Simulation summary

| formula | space group | theory | relative energy of the half-Heusler phase [meV atom⁻¹] |
|---|---|---|---|
| NaPRa | Pnma, orthorhombic | r2SCAN | 59 |